* B2 AlPd (Pm3̄m), at 20 GPa: PET-OMAD-S (machine-learned potential) (remark: without LO-TO splitting) ω_max(Γ) 303 1/cm